Simulation summary

gallium phosphide in R-3m by GFN1-xTB (tight binding) → shear modulus (Hill average) 33.24 GPa, Young's modulus (Hill average) 84.10 GPa, elastic constant C11 94.95 GPa, elastic constant C12 33.43 GPa, elastic constant C13 35.02 GPa, elastic constant C33 151.8 GPa [experimental value: GaP (F-43m): shear modulus 56.5 GPa, Young's modulus 140 GPa]